{"compound": "low-density amorphous structure of InGaZnO₄ at 5.24 grams per cubic centimetre", "system": "In atom (bonded to 6 O; 3.36 Å from the defect) (the lower in shift of 2 such) at an O vacancy holding two H (charge 0; as two H on metals; the missing O was bonded to 2 Ga and 1 Zn; nearest metals Ga at 1.9 Å, Zn at 2.1 Å, Ga at 2.2 Å, In at 3.4 Å and Ga at 3.7 Å)", "method": "r2SCAN", "remark": "not checked against measurements; a learned potential made the glass; with the core hole its sign may differ", "initial-state In 1s binding-energy shift (relative to its element's mean in the defect-free film) [eV]": -0.40, "initial-state In 1s binding-energy shift (relative to the same atom without the defect) [eV]": 0.00}
{"compound": "amorphous mixed oxide of indium, gallium and zinc in the atomic proportions 2:1:1", "system": "In atom (bonded to 4 O; to 6 O without the defect; 3.24 Å from the defect) at interstitial H (charge -1; as a hydroxyl; nearest metals Ga at 2.5 Å, Ga at 2.6 Å, In at 2.7 Å, In at 2.7 Å and In at 2.8 Å)", "method": "r2SCAN", "remark": "not checked against measurements; a learned potential made the glass; metals trap two of the electrons, and in HSE06 such forms are almost never as stable as charge +1; includes a lasting rearrangement of the glass; without the cell's charged background, about 0.2 eV higher per unit of positive charge; with the core hole its sign may differ", "initial-state In 1s binding-energy shift (relative to its element's mean in the defect-free film) [eV]": 0.94, "initial-state In 1s binding-energy shift (relative to the same atom without the defect) [eV]": 0.56}
{"compound": "amorphous indium-gallium oxide (3:1 In:Ga)", "system": "In atom (bonded to 5 O; to 6 O without the defect; 2.52 Å from the defect) at an O vacancy holding one H (charge +1; as H on metal; the missing O was bonded to 3 In and 1 Ga; nearest metals Ga at 1.7 Å, In at 2.2 Å, In at 2.5 Å, Ga at 3.3 Å and In at 3.4 Å)", "method": "r2SCAN", "remark": "not checked against measurements; a learned potential made the glass; without the cell's charged background, about 0.2 eV higher per unit of positive charge; with the core hole its sign may differ", "initial-state In 1s binding-energy shift (relative to its element's mean in the defect-free film) [eV]": 0.04, "initial-state In 1s binding-energy shift (relative to the same atom without the defect) [eV]": 0.32}
{"compound": "amorphous mixed oxide of indium, gallium and zinc in the atomic proportions 4:2:3", "system": "In atom (bonded to 6 O; to 5 O without the defect; 3.93 Å from the defect) at an O vacancy holding one H (charge -1; as H on metal; the missing O was bonded to 1 In, 1 Ga and 1 Zn; nearest metals Zn at 1.8 Å, In at 1.8 Å, In at 2.8 Å, In at 2.9 Å and Ga at 3.1 Å)", "method": "r2SCAN", "remark": "not checked against measurements; a learned potential made the glass; metals trap two of the electrons, and in HSE06 such forms are almost never as stable as charge +1; without the cell's charged background, about 0.2 eV higher per unit of positive charge; with the core hole its sign may differ", "initial-state In 1s binding-energy shift (relative to its element's mean in the defect-free film) [eV]": -0.55, "initial-state In 1s binding-energy shift (relative to the same atom without the defect) [eV]": -0.53}
{"compound": "amorphous In-Ga-Zn oxide (In:Ga:Zn = 3:1:2)", "system": "In atom (bonded to 5 O; 2.76 Å from the defect) at an O vacancy holding one H (charge -1; as H on metal; the missing O was bonded to 3 In and 1 Zn; nearest metals Zn at 1.7 Å, In at 2.1 Å, In at 2.4 Å, In at 2.5 Å and In at 3.5 Å)", "method": "r2SCAN", "remark": "not checked against measurements; a learned potential made the glass; it may ionize in a larger cell; metals trap two of the electrons, and in HSE06 such forms are almost never as stable as charge +1; without the cell's charged background, about 0.2 eV higher per unit of positive charge; with the core hole its sign may differ", "initial-state In 1s binding-energy shift (relative to its element's mean in the defect-free film) [eV]": 0.62, "initial-state In 1s binding-energy shift (relative to the same atom without the defect) [eV]": 0.09}
{"compound": "amorphous mixed oxide of indium, gallium and zinc in the atomic proportions 10:1:1", "system": "In atom (with a share of the trapped electrons; neighbours O at 2.12, 2.19, 2.20, 2.23 and 2.29 Å; nearest metal Zn at 3.06 Å; 2.15 Å from the defect) at an O vacancy (charge 0; the missing O was bonded to 2 In and 1 Ga; nearest metals Ga at 1.8 Å, In at 2.1 Å, In at 2.6 Å, In at 3.1 Å and In at 3.2 Å)", "method": "r2SCAN", "remark": "not checked against measurements; a learned potential made the glass; it may ionize in a larger cell; with the core hole its sign may differ", "initial-state In 1s binding-energy shift (relative to its element's mean in the defect-free film) [eV]": 0.24, "initial-state In 1s binding-energy shift (relative to the same atom without the defect) [eV]": 0.38}
{"compound": "amorphous In-Ga-Zn oxide (In:Ga:Zn = 4:1:1)", "system": "In atom (bonded to 5 O; to 6 O without the defect; 2.42 Å from the defect) at an O vacancy (charge +2; the missing O was bonded to 3 In and 1 Zn; nearest metals In at 2.3 Å, In at 2.4 Å, In at 2.4 Å, Zn at 2.7 Å and Ga at 3.6 Å)", "method": "r2SCAN", "remark": "not checked against measurements; a learned potential made the glass; includes a lasting rearrangement of the glass; without the cell's charged background, about 0.2 eV higher per unit of positive charge; with the core hole its sign may differ", "initial-state In 1s binding-energy shift (relative to its element's mean in the defect-free film) [eV]": 0.54, "initial-state In 1s binding-energy shift (relative to the same atom without the defect) [eV]": 0.51}
{"compound": "am-In₂O₃", "system": "In atom (bonded to 6 O; 3.75 Å from the defect) at an O vacancy (charge 0; the missing O was bonded to 4 In; nearest metals In at 1.8 Å, In at 2.2 Å, In at 2.9 Å, In at 3.0 Å and In at 3.1 Å)", "method": "r2SCAN", "remark": "not checked against measurements; a learned potential made the glass; it may ionize in a larger cell; includes a lasting rearrangement of the glass; with the core hole its sign may differ", "initial-state In 1s binding-energy shift (relative to its element's mean in the defect-free film) [eV]": 0.21, "initial-state In 1s binding-energy shift (relative to the same atom without the defect) [eV]": 0.11}